Q: What does HSE06 give for substitutional Mo on the C site in Si2CN4 [Aea2, #41]?
A: The nearest-neighbor Mo-N distance (charge state +2) is 1.70 Å, the magnitude of the Mo displacement from its lattice site for defect charge +2 is 1.19 Å, the nearest-neighbor Mo-N distance (charge state +1) is 1.72 Å, the magnitude of the Mo displacement from its lattice site for defect charge +1 is 1.03 Å, the nearest-neighbor Mo-N distance (charge state 0) is 1.74 Å and the magnitude of the Mo displacement from its lattice site for defect charge 0 is 1.22 Å.